Simulation summary

PBEsol on HSE06 geometries run on monoclinic HfO2 (P2_1/c), substitutional W impurity at the Hf site (WHf), charge -2, spin 1, about C1 symmetry, nucleus: W with 6 O at 2.03 to 2.36 Å, part of the defect and with the most spin (remark: transition-metal guests' couplings missed their lab check; this charge is never the stable one; much of the isotropic part may be the PAW potential's error; the PAW potential made test molecules' isotropic parts too large; the orbital term is left out, and may be large; the isotropic part lacks core polarization) finished: isotropic component of the ¹⁸³W hyperfine interaction = -81.5 MHz